{"compound": "Im-3m W(100) on P-6m2 MoP(10-10)", "method": "r2SCAN+rVV10", "work of separation W_sep [J/m²]": 5.91, "minimum interfacial distance [angstrom]": 2.42, "contact potential across the interface [eV]": -1.22}
{"compound": "P-3m1 MgCl2(0001) on R-3m Sb2Te2Se(0001)", "method": "r2SCAN+rVV10", "work of separation W_sep [J/m²]": 0.179, "minimum interfacial distance [angstrom]": 3.69, "interface dipole potential step ΔV [eV]": -0.0386}